We ran DFT (PBEsol) on PtNiGe2Si2 in R-3m and found that its lowest zone-centre optic mode frequency (negative when imaginary) is 57.81 1/cm.
When tetragonal SbSc₂Se in P4/mmm, No. 123 is calculated with DFT (LDA), the lowest zone-centre optic mode frequency (negative when imaginary) is 67.65 1/cm.
We ran DFT (r2SCAN) on trigonal tin germanide (SnGe₅) in P3m1, No. 156 and found that its lowest zone-centre optic mode frequency (negative when imaginary) is 49.06 1/cm.
When trigonal Pb₃S₂Se₄Sn₃ in P3̄m1, No. 164 (uniaxially strained by +1.5% along [11̄00]) is calculated with DFT (PBEsol), the lowest zone-centre optic mode frequency (negative when imaginary) is 29.58 1/cm.